Calculated properties

Ti2TaSb (space group Ama2) by r2SCAN -> total spin moment (SOC included) 1.64 μB per formula unit
Al2SbAs (space group P-4m2) by r2SCAN+rVV10 shifted to the HSE06 gap -> calculated absorption onset relative to the band gap 0.38 eV, photon energy hν at the 10 per micron onset of direct absorption 3.02 eV, absorption coefficient at 589 nm from direct transitions 1.2 per μm, ideal solar cell efficiency for a 0.5 μm thick absorber with direct absorption only 21.2 %
CuIn5Se4S4 (space group P-42m) by r2SCAN+rVV10 -> stiffness coefficient c11 54.2 GPa, stiffness coefficient c12 35.5 GPa, stiffness coefficient c13 30.2 GPa, stiffness coefficient c33 51.5 GPa, stiffness coefficient c44 25.4 GPa, stiffness coefficient c66 32.7 GPa
silver gold sulfide AgAuS2 (space group P21/c) by r2SCAN -> hole eff. mass (c direction) 0.48 m_0, hole effective mass along [010] 0.92 m_0, hole effective mass perpendicular to the bc plane 1.6 m_0
uranium plutonium oxide UPu6O12 (space group R-3) by r2SCAN -> magnetization 1.21 T, spin polarization P at the Fermi energy 100 %
Rb2Ag2GeSe4 (space group Fddd) by r2SCAN+rVV10 -> energy separation between the two highest valence bands 0.10 eV
Sc2MgIn9 intermetallic (space group P4/mmm) by r2SCAN -> electronic density of states at the Fermi level N(EF) 0.45 per eV per atom
YHfRh2 intermetallic (space group P4/mmm) by r2SCAN -> formation enthalpy -0.84 eV/atom